First-principles data

compound  space group  system  theory  remark  result
Li2Ba2ZrSe5  C2/m  -  PBEsol  -  hole mass (harmonic mean over directions) 0.480 m_e; shear modulus (Hill average) 21.48 GPa; Young's modulus (Hill average) 54.31 GPa; highest zone-centre vibration of the computed cell 409.5 cm⁻¹; Poisson's ratio (Hill average) 0.264; longitudinal speed of sound in a polycrystal 3.641 km/s
KIrSe2  P-3m1  -  r2SCAN  -  formation energy -0.8 eV per atom
ScIn2Te2S2  Cm  -  PBEsol  -  volume 26 Å³ per atom
Ag2SnSb  Fm-3m  -  MS-PBEl  -  density of states within about 0.2 eV of the Fermi level 0.326 states/eV per atom; mean Fermi velocity 11.92 10⁵ m/s
BaSr2CaSe4  Cmmm  -0.75% biaxial strain in the (010) plane  r2SCAN  -  longest distance from Sr to its first shell of neighbours 3.154 Å; strain normal to the (010) plane 0.251 %
BaSrMgB2S6  Cm  +2% biaxial strain in the (100) plane  r2SCAN  -  lowest optical phonon at the zone centre (negative if imaginary) -54.10 cm⁻¹; mean electronic relative permittivity 4.614; long-wavelength refractive index (mean over directions) 2.148
LuHAt2  P63/mmc  -  rVV10  -  electron effective mass 0.51 electron masses
PbSi3Ge4  R3m  -1.5% biaxial strain in the (0001) plane  HSE06  -  density of states within about 0.2 eV of the Fermi level 0.104 states/eV per atom; energy relative to the unstrained cell 5.030 meV/atom; mean in-plane stress, positive in tension -2.377 GPa
Hf2SnSb3  P-4m2  -  r2SCAN  -  formation energy -0.4 eV per atom
Ta3VW4  P4/mmm  -  optB88-vdW  doubtful: it includes the strain energy of another functional's geometry  formation energy -0.1 eV per atom
HgZn3S3Te  P3m1  -  r2SCAN0  -  theoretical smallest direct gap 1.634 eV
ScSb  P63/mmc  at 0.5 GPa  PBEsol  -  resistivity from phonons at 300 K (in the basal plane) 15.19 μΩ cm; resistivity from phonons at 300 K (along c) 25.47 μΩ cm; electron-phonon coupling constant λ 0.103; electrons' mean free path at 300 K 23.65 nm
Mo3WN2  Pmm2  +1% uniaxial strain along [001]  r2SCAN  -  volume 12 Å³ per atom
Ti2SiC  P4/mmm  -1% uniaxial strain along [100]  SevenNet-l3i5 (machine-learned potential)  -  energy relative to the unstrained cell 0.557 meV/atom; uniaxial stress, positive in tension -1.310 GPa
Zn5S3SeTe  R3m  +1.5% biaxial strain in the (10-10) plane  Stillinger-Weber (force field)  -  volume 23 Å³ per atom
Ir2PtNi  I-4m2  -  PET-OMat-S (machine-learned potential)  -  shear modulus (Hill average) 122.8 GPa; Young's modulus (Hill average) 320.1 GPa; elastic constant C11 389.6 GPa; elastic constant C12 220.1 GPa; elastic constant C13 198.5 GPa; elastic constant C33 423.4 GPa